DFT results

With r2SCAN, we obtain for an In atom (bonded to 5 O; to 6 O without the defect; 2.51 Å from the defect) at an O vacancy with one H 3.4 Å away (charge -1; as H on metal; the missing O was bonded to 2 In, 1 Ga and 1 Zn; the metals nearest to the vacant site are In at 1.9 Å, In at 1.9 Å, In at 2.5 Å, Zn at 2.5 Å and Ga at 3.3 Å) in amorphous In-Ga-Zn-O (In:Ga:Zn = 3:1:1) (remark: not checked against measurements; a learned potential made the glass; metals trap two of the electrons, and in HSE06 such forms are almost never as stable as charge +1; without the cell's charged background, about 0.2 eV higher per unit of positive charge; with the core hole its sign may differ) an initial-state In 1s core-level shift (CLS) from the mean In binding energy in the defect-free film of -0.04 eV and an initial-state In 1s core-level shift (CLS) from the same atom's binding energy in the pristine structure of -0.19 eV.
Calculations on a Zn atom (bonded to 4 O; 2.36 Å from the defect) at an O vacancy holding one H (charge -1; as H on metal; the missing O was bonded to 2 In and 2 Zn; nearest metals Zn at 1.9 Å, In at 2.1 Å, Zn at 2.4 Å, In at 2.5 Å and Zn at 2.9 Å) in a-In-Zn-O (cation ratio In:Zn = 1:2) with r2SCAN (remark: not checked against measurements; a learned potential made the glass; it may ionize in a larger cell; metals trap two of the electrons, and in HSE06 such forms are almost never as stable as charge +1; includes a lasting rearrangement of the glass; without the cell's charged background, about 0.2 eV higher per unit of positive charge; with the core hole its sign may differ) yield an initial-state Zn 1s core-level shift (CLS) from the mean Zn binding energy in the defect-free film of -0.01 eV and an initial-state Zn 1s core-level shift (CLS) from the same atom's binding energy in the pristine structure of 0.20 eV.
With r2SCAN ΔSCF on HSE06 geometries, we obtain for an O atom (bonded to 1 Si at 1.64 Å and 2 Hf at 2.26 to 2.39 Å; 3.0 Å from the defect's centre; 1.4 Å into the amorphous HfO2 from the interface) at an O vacancy with added F (charge +1; 0.5 Å into the amorphous HfO2 from the interface) in a stack of HfO2 on (001)-oriented Si (remark: atoms' shifts narrowly missed their lab check; one small model of the interface) an O 1s core-electron binding energy shift (ΔCEBE), zeroed at the interior average of the amorphous HfO2 film without the defect of 0.64 eV.
With HSE06-D3(BJ)//r2SCAN+rVV10, we obtain for the reaction Cu* + Cl* + 2 CNCH3(g) → Cu vacancy + CuCl(CNCH3)2(g) at a top Cu atom (originally bonded to 3 Cl) on CuCl(110) (1.60 nm² cell) (remark: not checked against measurements; the whole slab distorted, so it may not be the real surface) an overall reaction energy, normalized per atom removed of 0.07 eV.